[LDA] Ge7Sb [No. 160] (remark: doubtful: it includes the strain energy of another functional's geometry): alloy formation energy referenced to the R-3m phases of antimony and germanium = 45.64 meV atom⁻¹